formula	space group	functional	density of states within about 0.4 eV of the Fermi level [states/eV per atom]
Y3IrPtAgIn3	P3	BEEF-vdW	0.555